* Cr2AlC (chromium aluminum carbide) (R-3m), Sn-on-Al substitution (Sn_{Al}), 1 in 7: PBEsol unit-cell edge length a 2.829 angstrom, length of lattice vector c 19.31 angstrom, average distance from the impurity site to the 12 nearest atoms 2.814 angstrom, lattice volume change on a per-atom basis 1.670 %